Calculated properties

With r2SCAN on HSE06 geometries, we obtain for Al-site Tc (TcAl) in 2H-aluminum nitride (charge -2, spin 2, about Cs symmetry, nucleus: Al with 4 N at 1.82 to 1.91 Å, 3.01 Å from the atom with the most spin, mean of 2 alike) a ²⁷Al CQ of -5.54 MHz and a spin density integrated over the atom's Voronoi cell of 0.024 electrons.
With PBEsol on HSE06 geometries, we obtain for Al-site Ga adjacent to Al-site C (GaAl–CAl) in alpha-aluminum oxide (space group R-3c) (charge 0, spin 1/2, about C1 symmetry, nucleus: Al with 6 O at 1.75 to 2.17 Å, 3.15 Å from the atom with the most spin, mean of 2 alike) (remark: this charge is never the stable one; the sign means little, as η is near 1) a ²⁷Al CQ of -8.16 MHz.